First-principles data

hybrid DFT (HSE06) predicts that CoIr(101̄0) in P3̄m1 (film 4.6 angstroms in thickness) has a net magnetic moment μ of 1.25 Bohr magnetons per atom.
PBEsol+SOC predicts that NpS(001) in Fm3̄m (film 13.5 angstroms in thickness) has a net magnetic moment μ of 1.64 Bohr magnetons per atom.
DFT (PBEsol) gives BaV2MoO8 in C2/m a net magnetic moment μ of 0.15 Bohr magnetons per atom.
rVV10 predicts that NiMn₂O₈ in P3̄ has a net magnetic moment μ of 0.18 Bohr magnetons per atom.
BEEF-vdW predicts that W2Mo2Co in P1 has a net magnetic moment μ of 0.36 Bohr magnetons per atom.
r2SCAN+D3(BJ) gives TaVO₄(001) in P2₁/c (film 10.0 angstroms in thickness) a net magnetic moment μ of 0.33 Bohr magnetons per atom.
hybrid DFT (HSE06) predicts that Gd₂OS₂ in P2₁/c has a net magnetic moment μ of 2.80 Bohr magnetons per atom.
HISS gives a slab model of the (110) surface of CoRh (~9 Å thick ({100} of the parent cubic lattice), outermost Co replaced by Al) a net magnetic moment μ of 0.97 Bohr magnetons per atom.